Computed values

a regular Si-O bond near the interface of monoclinic HfO2(001) on amorphous SiO2 (0.6 Å into the amorphous SiO2 from interface 1, total charge 0, reaction: Si-O + NH3 → Si-NH2 + H-O) was studied in RPBE (remark: one path at one site in one model; the bonds that change differ from those named; not checked against measurements), where its EIS − E(site⁰) − E(NH₃, gas) equals 0.34 eV and its ΔEFS vs. neutral site + NH₃(g) equals 0.63 eV.